Computed values

Compound & System & Method & Remark & Result \\
\hline
amorphous SiO2 with 4.1 OH per nm² & reaction O-H* + Ru(dmbd)(CO)3 → O-Ru(CO)3(dmbd·H)* (Ru(dmbd)(CO)3 = tricarbonyl(2,3-dimethylbutadiene)ruthenium) at a full inhibitor layer of (dimethylamino)trimethylsilane (bound by SiMe3(NMe2) + H* → SiC3H9* + C2H7N; 2.8 per nm²), less one molecule per cell,, 1.45 nm² cell & rev-vdW-DF2//r2SCAN+rVV10 & not checked against measurements; one patch of a glass that a learned potential made; the slab has a lower form & transition-state energy (relative to the separated reactants) 1.62 eV; activation barrier (from the adsorbed state) 2.19 eV; reaction energy (from the separated reactants to the adsorbed products) 0.49 eV \\
amorphous WO3 with 4.1 OH per nm² (a model of tungsten's native oxide) & reaction O-H* + Ru(PhEt)(Et-chd) → O-Ru(PhEt)(Et-chd·H)* (Ru(PhEt)(Et-chd) = (1-ethyl-1,4-cyclohexadiene)(ethylbenzene)ruthenium), 1.46 nm² cell & HSE06-D3(BJ)//r2SCAN+rVV10 & r2SCAN+rVV10 missed its lab check on barriers; a higher saddle may lie on the way; a lower path may exist; its electronic state is in doubt; one patch of a glass that a learned potential made & transition-state energy (relative to the separated reactants) 0.19 eV \\
a-Si$_3$N$_4$ with 4.3 NH$_2$/nm² and 4.3 NH/nm² & reaction [C5H7O2]* + Mo(MeCp)(CO)2(NO) → [C5H7O2]Mo(MeCp)(CO)(NO)* + CO (Mo(MeCp)(CO)2(NO) = dicarbonyl(methylcyclopentadienyl)(nitrosyl)molybdenum) at a full inhibitor layer of acetylacetone (enol) (bound by Hacac + NH2* → C5H7O2* + NH3; 3.4 per nm²), 1.16 nm² cell & r2SCAN+rVV10 & not checked against measurements; from a constrained structure, not a true saddle; its edge-sharing tetrahedra may be unusually reactive; one patch of a glass that a learned potential made; the slab has a lower form & transition-state energy (relative to the separated reactants) 1.04 eV; activation barrier (from the adsorbed state) 1.68 eV \\
amorphous HfO$_2$ with 6.7 OH/nm² & reaction O-H* + Hf(MeCp)2Me(OMe) → O-Hf(MeCp)2Me* + MeOH (Hf(MeCp)2Me(OMe) = methoxo(methyl)bis(methylcyclopentadienyl)hafnium) at a full inhibitor layer of acetylacetone (enol) (bound by Hacac + OH* → C5H7O2* + H2O; 3.3 per nm²), less one molecule per cell,, 1.19 nm² cell & optB88-vdW//r2SCAN+rVV10 & not checked against measurements; a spectator ligand has slipped on or left its metal; one patch of a glass that a learned potential made & transition-state energy (relative to the separated reactants) 1.06 eV; activation barrier (from the adsorbed state) 2.17 eV; shift of the transition-state energy by the inhibitor (inhibited less uninhibited surface, each at its best site) 1.82 eV \\
bare Cu(111) surface & reaction Ta(NMe2)5 → C10H29N5Ta* + H* (by C-H scission; Ta(NMe2)5 = pentakis(dimethylamido)tantalum) at a full inhibitor layer of acetylacetone (enol) (bound by Hacac → C5H7O2* + ½ H2; 2.7 per nm²), less one molecule per cell,, 1.48 nm² cell & optB88-vdW//r2SCAN+rVV10 & not checked against measurements; an unconfirmed saddle; the inhibitors move aside, over an unknown barrier & transition-state energy (relative to the separated reactants) -0.55 eV; activation barrier (from the adsorbed state) 0.65 eV; shift of the transition-state energy by the inhibitor (inhibited less uninhibited surface, each at its best site) 0.03 eV \\
bare W(110) & reaction Ta(NMe2)5 → Ta(NMe2)4* + NMe2* (Ta(NMe2)5 = pentakis(dimethylamido)tantalum), 1.13 nm² cell & optB88-vdW//r2SCAN+rVV10 & r2SCAN+rVV10 missed its lab check on barriers & transition-state energy (relative to the separated reactants) -1.95 eV \\
amorphous Al2O3 with 7.2 OH per nm² & reaction Mo(CO)6 → Mo(CO)5* + CO at a full inhibitor layer of benzenethiol (bound by PhSH + OH* → C6H5S* + H2O; 2.7 per nm²), less one molecule per cell,, 1.11 nm² cell & optB88-vdW//r2SCAN+rVV10 & not checked against measurements; one patch of a glass that a learned potential made; the slab has a lower form & transition-state energy (relative to the separated reactants) 0.68 eV; activation barrier (from the adsorbed state) 1.50 eV; reaction energy (from the separated reactants to the adsorbed products) 0.37 eV; reaction energy (from the separated reactants to the separated products) 0.47 eV \\
bare Mo(110) & reaction Mo(C6H6)2 → C12H11Mo* + H* (by C-H scission) at a full inhibitor layer of bis(dimethylamino)dimethylsilane (bound by SiMe2(NMe2)2 → SiC6H17N2* + ½ H2; 2.0 per nm²), 1.54 nm² cell & rev-vdW-DF2//r2SCAN+rVV10 & not checked against measurements; a structure isn't fully relaxed; an unconfirmed saddle; the inhibitors move aside, over an unknown barrier & transition-state energy (relative to the separated reactants) 1.43 eV; shift of the transition-state energy by the inhibitor (inhibited less uninhibited surface, each at its best site) 4.36 eV \\
amorphous Si$_{36}$N$_{22}$C$_{28}$H$_{54}$ (SiCN:H, [H] = 39 at.%) & reaction Si-H + NH3 → Si-NH2 + H2 of one molecule with one Si-H bond, at one 1.5 Å bond picked for a low transition state, with the attacked Si bonded to 2 H, 1 N and 1 C, and the leaving H to 1 Si & r2SCAN on r2SCAN+rVV10 geometries & barely checked against measurements; the glass is a bond-switching model; probably about 0.2 eV too low, to judge by coupled cluster on molecules; the highest of 2 saddles & transition-state energy (relative to the free gas and the empty glass) 1.11 eV; activation barrier (from the molecule's lowest state beside the bond) 1.32 eV \\
Si$_{28}$B$_{24}$N$_{54}$C$_8$H$_{10}$ model of amorphous SiBCN with 8 at.% hydrogen & reaction B-C + HF → B-F + H-C of one molecule with one B-C bond, at one 1.61 Å bond picked as typical, with the attacked B bonded to 2 N and 1 C, and the leaving C to 1 B and 3 Si at angles of 102°, 110° and 132° to the bond & rev-vdW-DF2 on r2SCAN+rVV10 geometries & barely checked against measurements; the glass is a bond-switching model; this glass's gap and easiest reactions may be those of defects; probably about 0.2 eV too low, to judge by coupled cluster on molecules & transition-state energy (relative to the free gas and the empty glass) 1.28 eV; activation barrier (from the molecule's lowest state beside the bond) 1.95 eV \\
amorphous silicon nitride with excess silicon and 13 at.% incorporated H (SiN:H, simulated as Si$_{52}$N$_{56}$H$_{16}$) & reaction Si-N + HF → Si-F + H-N of one molecule with one Si-N bond, at one 1.79 Å bond picked for a low product, with the attacked Si bonded to 3 N and 1 Si, and the leaving N to 3 Si at angles of 111° and 128° to the bond & PBE0-D3(BJ) on r2SCAN+rVV10 geometries & barely checked against measurements; the glass is a bond-switching model; probably about 0.2 eV too low, to judge by coupled cluster on molecules; the highest of 2 saddles & transition-state energy (relative to the free gas and the empty glass) 0.25 eV; activation barrier (from the molecule's lowest state beside the bond) 0.44 eV \\
pristine (100) surface of TiN & reaction [C4H9O3P]H* + MoO2Cl2 → [C4H9O3P]MoO2Cl* + HCl at a full inhibitor layer of butylphosphonic acid (bound by BuPO3H2 → PC4H10O3* + ½ H2; 5.6 per nm²), less one molecule per cell,, 1.78 nm² cell & r2SCAN+rVV10 & not checked against measurements; the top may be a constrained point on the way into the layer & transition-state energy (relative to the separated reactants) -0.18 eV \\
amorphous TiO2 with 4.1 OH per nm² & reaction O-H* + Ru(tmm)(CO)3 → O-Ru(CO)3(tmm·H)* (Ru(tmm)(CO)3 = tricarbonyl(trimethylenemethane)ruthenium) at a full inhibitor layer of pyridine (bound by pyridine + H* → C5H6N*; 1.4 per nm²), 1.46 nm² cell & rev-vdW-DF2//r2SCAN+rVV10 & not checked against measurements; a higher saddle may lie on the way; an unconfirmed saddle; one patch of a glass that a learned potential made; the reference layer relaxed to a lower form & transition-state energy (relative to the separated reactants) 0.42 eV; activation barrier (from the adsorbed state) 1.03 eV; shift of the transition-state energy by the inhibitor (inhibited less uninhibited surface, each at its best site) 0.07 eV \\
amorphous Ta2O5 with 4.7 OH per nm² & reaction [C4H9O3P]H* + MoCl5 → [C4H9O3P]MoCl4* + HCl at a full inhibitor layer of butylphosphonic acid (bound by BuPO3H2 + OH* → PC4H10O3* + H2O; 4.7 per nm²), less one molecule per cell,, 1.27 nm² cell & r2SCAN+rVV10 & not checked against measurements; from a constrained structure, not a true saddle; one patch of a glass that a learned potential made; the products lie above the transition state; the reference layer relaxed to a lower form; the slab has a lower form & transition-state energy (relative to the separated reactants) -0.75 eV \\
bare Ru(0001) surface & reaction Ta(NMe2)5 → Ta(NMe2)4* + NMe2* (Ta(NMe2)5 = pentakis(dimethylamido)tantalum) at a full inhibitor layer of acetylacetone (enol) (bound by Hacac → C5H7O2* + ½ H2; 2.5 per nm²), 1.57 nm² cell & r2SCAN+rVV10 & not checked against measurements; from a constrained structure, not a true saddle; the inhibitors move aside, over an unknown barrier & transition-state energy (relative to the separated reactants) 1.78 eV; activation barrier (from the adsorbed state) 2.85 eV; shift of the transition-state energy by the inhibitor (inhibited less uninhibited surface, each at its best site) 4.10 eV \\
hydroxylated monoclinic ZrO$_2$ (-111) surface with a bridging OH density of 4.5 nm⁻² & reaction O-[C4H12NSi]* + Ru(EtCp)2 → O-Ru(EtCp)* + [C4H12NSi]EtCp* (Ru(EtCp)2 = bis(ethylcyclopentadienyl)ruthenium) at a full inhibitor layer of bis(dimethylamino)dimethylsilane (bound by SiMe2(NMe2)2 + H* → SiC4H12N* + C2H7N; 2.3 per nm²), less one molecule per cell,, 1.33 nm² cell & ωB97M-V//r2SCAN+rVV10 & not checked against measurements; from a constrained structure, not a true saddle & transition-state energy (relative to the separated reactants) 6.07 eV; activation barrier (from the adsorbed state) 7.41 eV \\